DFT results

compound	space group	system	method	m_Y at the TS [μ_B]	defect relaxation volume in the saddle-point configuration [Å3]	closest Y-Ta contact in the saddle-point configuration [Å]	closest Y-Al contact in the saddle-point configuration [Å]
Ta₂AlC	P6₃/mmc, no. 194	vacancy-assisted Y migration, starting from Y on Al's site and a vacancy of Al, whose lowest pair has Y moved to Ta's site	r²SCAN	0	13.3	2.90	3.01